Calculated properties

Task: estimate the r2SCAN meta-GGA result for cobalt diffusion via vacancies in HfC [Fm-3m, cubic] (on C's site, paired with a vacancy of C).
Answer: m_Co, lowest-energy state 1.55 μB, defect-induced volume change upon relaxation, lowest-energy state 11.2 Å³ and nearest cobalt-hafnium separation in the lowest-energy state 2.50 Å

Q: What does r2SCAN meta-GGA give for the substitutional Co-Mn pair (both on Cu sites) in Cu [Fm-3m, cubic] (108-site supercell, 2.56 Å apart, on lattice sites 2.53 Å apart, sharing 4 host neighbours, parallel moments) (remark: a lower filling of the d orbitals may be missing)?
A: The Co magnetic moment is 1.87 μB and the Mn magnetic moment is 3.88 μB.

Task: estimate the r2SCAN meta-GGA result for Co$_{\mathrm{i}}$ migration in MoSi$_2$ [I4/mmm, tetragonal].
Answer: transition-state cobalt magnetic moment 0.46 μB, defect relaxation volume in the saddle-point configuration 18.9 Å³, shortest Co–Si separation in the transition-state geometry 1.96 Å and shortest Co–Mo separation in the transition-state geometry 2.12 Å